| formula | symmetry | theory | formation energy [eV/atom] |
|---|---|---|---|
| orthorhombic Ba₃Co₂N₂Pd₂Sr | Fmmm | r²SCAN | -0.45 |
| orthorhombic Ga₂W | Cmcm | MS-B86bl | 0.03 |